Simulation summary

Within ωB97X-D3(BJ), gaseous NO3 (name: the neutral radical of the nitrato ligand) is found to have a shortest N-O bond length of 1.189 Å and a longest N-O bond length of 1.249 Å.